DFT results

NbIBr3 [No. 71] by r2SCAN+rVV10 => density 4.87 g/cm³, energy above competing phases 8 meV/atom, cohesive energy 3.47 eV/atom
V2Si2O7 [No. 12] by DFT (r2SCAN) => volume 10.8 Å³ per atom